DFT results

At the DFT-r2SCAN level, the (10-10) surface of magnesium silicide (Mg2Si) in P-62m (12.2 Å thick layer) shows a mean nearest-neighbor separation of 2.684 Å, a z_max − z_min of the slab's atomic positions of 10.51 Å and a shortest interatomic distance of 2.572 Å.
At the DFT-PBEsol level, a neutral Y vacancy in YRh2GaSi in P4/nmm (30-atom cell, from the pure elements) shows a formation energy of 4.18 eV.